Ta3Ti2W3 (Immm) (+0.8% uniaxial strain along [001]) was studied in DFT-PBEsol, where its volume equals 16.5 Å³/atom. Al₄AgNi₂ (R-3m) was studied in MACE-MPA-0 (machine-learned potential), where its volume equals 16.4 Å³/atom. Within WC, CdInSbSe (R3m) is found to have a volume of 31.9 Å³/atom. CoAuNa₂O₄ (Pm) (+2% biaxial strain in the (100) plane) was studied in DFT-PBEsol, where its volume equals 14.5 Å³/atom. Y5N (R-3m) was studied in DFT-HSE06, where its volume equals 26.9 Å³/atom. Within DFT-r2SCAN, Al₇AsSb₆ (I-4m2) is found to have a volume of 28.5 Å³/atom. Within DFT-r2SCAN, Pb₃Mg₂S₃Se₂ (Imm2) is found to have a volume of 24.4 Å³/atom. Pb₂Sr₃O₇ (I4/mmm) was studied in MACE-MPA-0 (machine-learned potential), where its volume equals 16.3 Å³/atom. Mn5Co3Ni6 (Cm) was studied in DFT-PBEsol (remark: doubtful), where its volume equals 10.3 Å³/atom. Within DFT-r2SCAN, BiSc₄S₃ (Pmmm) is found to have a volume of 20.2 Å³/atom. FeCuCaGe₂ (I-4m2) (-2.4% biaxial strain in the (001) plane) was studied in DFT-PBEsol (remark: not the ground state), where its volume equals 16.4 Å³/atom. TaRuPb₂O₆ (P4/mmm) (+1% biaxial strain in the (110) plane) was studied in PET-OMat-S (machine-learned potential), where its volume equals 13.4 Å³/atom. GaInAu₂Se₂Te₂ (C2) was studied in DFT-r2SCAN, where its volume equals 29.0 Å³/atom. Within SOGGA11-X, IrKCs₂O₆ (Fm-3m) is found to have a volume of 18.2 Å³/atom. Within TM, Ti4CN (Cmmm) is found to have a volume of 12.7 Å³/atom. Within DFT-PBEsol, CdMg3O4 (R-3m) is found to have a volume of 10.3 Å³/atom.